DFT results

orthorhombic NiGe (Pnma) | r2SCAN | density of states within about 0.2 eV of the Fermi level 0.298 states/eV per atom
Li2MgZnSb2 (P-4m2) | HSE06 | lattice constant a 4.594 Å | lattice constant c 6.501 Å | density 4.201 g/cm³ | mean distance to the nearest neighbour 2.802 Å